First-principles data

formula; symmetry; system; method; result
U2SiO8·2H2O; Fddd; -; DFT (r2SCAN); "mean on-site force constant Φii of U 754 N/m; mean on-site force constant Φii of H 273 N/m; mean on-site force constant Φii of Si 688 N/m; mean on-site force constant Φii of O 328 N/m"
AgGeSiP3; Cm; electrons; HSE06 with spin–orbit coupling; "maximum PF/τ at 300 K 14 ×10¹⁰ W/(m K² s); maximum PF/τ at 600 K 50 ×10¹⁰ W/(m K² s); maximum PF/τ at 900 K 96 ×10¹⁰ W/(m K² s)"
InCr(BF4)F2; P1; -; r2SCAN+U and HSE06; static dielectric constant κ 5.6
Mn2RuSi; F-43m; -; DFT (r2SCAN); "mean linear expansion coefficient α at 100 K 8.1 10⁻⁶/K; mean linear expansion coefficient α at 200 K 12.3 10⁻⁶/K; mean linear expansion coefficient α at 300 K 13.6 10⁻⁶/K; mean linear expansion coefficient α at 400 K 14.1 10⁻⁶/K; mean linear expansion coefficient α at 500 K 14.3 10⁻⁶/K; mean linear expansion coefficient α at 700 K 14.5 10⁻⁶/K"